DFT results

Within PBEsol+DMFT, a neutral Al-on-Rh antisite in RhCo3Al4 in P4/mmm (32-atom cell) is found to have a largest persistent d-electron local moment in the paramagnet of 0.224 μB and a largest instantaneous d-shell moment m_inst of 1.327 μB.
A neutral platinum monovacancy (next to 4 Co, 4 Ni and 4 Pt) in tetragonal CoPt2Ni2 intermetallic in I4mm, tetragonal (supercell size: 25 atoms) was studied in PBEsol+DMFT, where its largest persistent d-electron local moment in the paramagnet equals 1.487 μB and its largest instantaneous d-shell moment m_inst equals 1.849 μB.
A (1 0 0)-oriented surface of tetragonal potassium nickel chloride K2NiCl4 in I4/mmm, tetragonal (d_slab = 11.8 Å) was studied in PBEsol+DMFT, where its largest persistent d-electron local moment in the paramagnet equals 1.893 μB and its largest instantaneous d-shell moment m_inst equals 1.921 μB.
Within PBEsol+DMFT, the (110) surface of Zr4VCN4 in I4mm (4.5 Å film) is found to have a largest persistent d-electron local moment in the paramagnet of 1.277 μB, a largest instantaneous d-shell moment m_inst of 2.137 μB and a quasiparticle mass enhancement 1/Z of 1.740.
Within PBEsol+DMFT, a zirconium-for-tantalum substitution (site 1 of 2) in trigonal Ta2MnS4Se2 in P3m1, trigonal (1/8 substitution) (remark: not the ground state) is found to have a largest persistent d-electron local moment in the paramagnet of 2.783 μB and a largest instantaneous d-shell moment m_inst of 3.117 μB.
A neutral strontium monovacancy (site 1 of 2) in trigonal strontium zirconium iron oxide Sr3ZrFe2O9 in P-3m1, trigonal (supercell size: 45 atoms) was studied in PBEsol+DMFT, where its largest persistent d-electron local moment in the paramagnet equals 3.537 μB and its largest instantaneous d-shell moment m_inst equals 3.727 μB.
Within PBEsol+DMFT, Cr2Rh3Zn in P4/mmm is found to have a largest persistent d-electron local moment in the paramagnet of 2.816 μB and a largest instantaneous d-shell moment m_inst of 3.244 μB.
Within PBEsol+DMFT, L12 Pt3Mn in Pm-3m, cubic is found to have a largest persistent d-electron local moment in the paramagnet of 3.960 μB and a largest instantaneous d-shell moment m_inst of 4.067 μB.
A tungsten-for-zirconium substitution in tetragonal ZrTi4Co intermetallic in P4/mmm, tetragonal (1/4 substitution) was studied in PBEsol+DMFT, where its largest persistent d-electron local moment in the paramagnet equals 0.289 μB and its largest instantaneous d-shell moment m_inst equals 1.661 μB.
Within PBEsol+DMFT, a neutral palladium-on-lithium antisite in cubic LiPd2 intermetallic in Fd-3m, cubic (supercell size: 24 atoms) is found to have a largest persistent d-electron local moment in the paramagnet of 0.049 μB and a largest instantaneous d-shell moment m_inst of 0.674 μB.
A boron-for-nitrogen substitution (next to 3 Hf and 3 Nb) in rhombohedral hafnium niobium chromium nitride Hf2NbCr2N5 in R3m, rhombohedral (1/20 substitution) was studied in PBEsol+DMFT, where its largest persistent d-electron local moment in the paramagnet equals 2.739 μB and its largest instantaneous d-shell moment m_inst equals 2.994 μB.
A lutetium-for-lanthanum substitution in rhombohedral lithium lanthanum iron oxide LiLa2FeO6 in R-3, rhombohedral (25% Lu-doped) was studied in PBEsol+DMFT (remark: not the ground state), where its largest persistent d-electron local moment in the paramagnet equals 2.844 μB and its largest instantaneous d-shell moment m_inst equals 3.110 μB.
Within PBEsol+DMFT, trigonal NbMo2 intermetallic in P-3m1, trigonal is found to have a largest persistent d-electron local moment in the paramagnet of 0.069 μB, a largest instantaneous d-shell moment m_inst of 1.763 μB and a quasiparticle mass enhancement 1/Z of 1.095.
A slab model of the (110) surface of MgMnAu2 intermetallic (approx. thickness 9 Å, Cd instead of the outermost Mg) was studied in PBEsol+DMFT, where its largest persistent d-electron local moment in the paramagnet equals 3.847 μB and its largest instantaneous d-shell moment m_inst equals 3.915 μB.
A cobalt-for-palladium substitution in hexagonal samarium palladium phosphide SmPdP in P6_3/mmc, hexagonal (1/8 substitution) was studied in PBEsol+DMFT, where its largest persistent d-electron local moment in the paramagnet equals 0.198 μB and its largest instantaneous d-shell moment m_inst equals 1.412 μB.
A neutral gold-on-niobium antisite in cubic NbCo4Au intermetallic in F-43m, cubic (supercell size: 24 atoms) was studied in PBEsol+DMFT, where its largest persistent d-electron local moment in the paramagnet equals 0.719 μB and its largest instantaneous d-shell moment m_inst equals 1.762 μB.
Within PBEsol+DMFT, tetragonal magnesium nickel carbide Mg2Ni4C in I4_1/amd, tetragonal is found to have a largest persistent d-electron local moment in the paramagnet of 0.077 μB, a largest instantaneous d-shell moment m_inst of 0.985 μB and a quasiparticle mass enhancement 1/Z of 1.289.
A (1 0 0)-oriented surface of monoclinic tin manganese telluride Sn2MnTe4 in C2/m, monoclinic (d_slab = 13.5 Å) was studied in PBEsol+DMFT, where its largest persistent d-electron local moment in the paramagnet equals 3.763 μB and its largest instantaneous d-shell moment m_inst equals 3.883 μB.
Within PBEsol+DMFT, a (101) film of CaCoSb2 (about 8 Å thick (on the ordered crystal's own axes), with P for the outermost Sb) is found to have a largest persistent d-electron local moment in the paramagnet of 0.387 μB, a largest instantaneous d-shell moment m_inst of 1.422 μB and a quasiparticle mass enhancement 1/Z of 1.514.
Mo2CrPtN in P4/mmm was studied in PBEsol+DMFT, where its largest persistent d-electron local moment in the paramagnet equals 1.172 μB and its largest instantaneous d-shell moment m_inst equals 2.362 μB.
Within PBEsol+DMFT, a palladium-for-molybdenum substitution in 2H-molybdenum(IV) selenide (1/8 substitution) is found to have a largest persistent d-electron local moment in the paramagnet of 0.232 μB and a largest instantaneous d-shell moment m_inst of 1.784 μB.
tetragonal Mn3Fe4 intermetallic in I4/mmm, tetragonal was studied in PBEsol+DMFT, where its largest persistent d-electron local moment in the paramagnet equals 2.194 μB and its largest instantaneous d-shell moment m_inst equals 2.829 μB.
Within PBEsol+DMFT, modified-fluorite ruthenium oxide is found to have a largest persistent d-electron local moment in the paramagnet of 0.520 μB and a largest instantaneous d-shell moment m_inst of 1.676 μB.
Within PBEsol+DMFT, rhombohedral hafnium zirconium titanium nitride Hf2ZrTi5N8 in R3m, rhombohedral is found to have a largest persistent d-electron local moment in the paramagnet of 0.098 μB and a largest instantaneous d-shell moment m_inst of 1.431 μB.
Within PBEsol+DMFT, a phosphorus-for-sulfur substitution (next to 2 Sn and 1 Ti) in monoclinic zirconium titanium tin sulfide ZrTiSn2S8 in P2/m, monoclinic (1/16 substitution) is found to have a largest persistent d-electron local moment in the paramagnet of 0.031 μB and a largest instantaneous d-shell moment m_inst of 1.437 μB.
Within PBEsol+DMFT, a (11-20)-oriented surface of rhombohedral scandium molybdenum oxide ScMoO2 in R-3m, rhombohedral (d_slab = 10.6 Å) is found to have a largest persistent d-electron local moment in the paramagnet of 1.265 μB and a largest instantaneous d-shell moment m_inst of 2.123 μB.
Within PBEsol+DMFT, monoclinic nickel copper sulfide Ni2CuS6 in C2/m, monoclinic is found to have a largest persistent d-electron local moment in the paramagnet of 0.357 μB, a largest instantaneous d-shell moment m_inst of 1.100 μB and a quasiparticle mass enhancement 1/Z of 1.611.
Within PBEsol+DMFT, Sr8Ir4CoPt3 in R3m is found to have a largest persistent d-electron local moment in the paramagnet of 1.346 μB and a largest instantaneous d-shell moment m_inst of 1.722 μB.
Within PBEsol+DMFT, a palladium-for-gold substitution (next to 10 Au and 2 Cr) in tetragonal CrAu8 intermetallic in I4/mmm, tetragonal (1/24 substitution) is found to have a largest persistent d-electron local moment in the paramagnet of 4.478 μB and a largest instantaneous d-shell moment m_inst of 4.540 μB.
orthorhombic titanium tin sulfide TiSnS4 in Pnc2, orthorhombic was studied in PBEsol+DMFT, where its largest persistent d-electron local moment in the paramagnet equals 0.022 μB and its largest instantaneous d-shell moment m_inst equals 1.447 μB.
Within PBEsol+DMFT, LaRuCo2 in R3m is found to have a largest persistent d-electron local moment in the paramagnet of 0.728 μB and a largest instantaneous d-shell moment m_inst of 1.611 μB.
A (1 0 0)-oriented surface of monoclinic Cr2Y2CSi2 in C2/m, monoclinic (d_slab = 4.3 Å) was studied in PBEsol+DMFT, where its largest persistent d-electron local moment in the paramagnet equals 3.931 μB and its largest instantaneous d-shell moment m_inst equals 4.080 μB.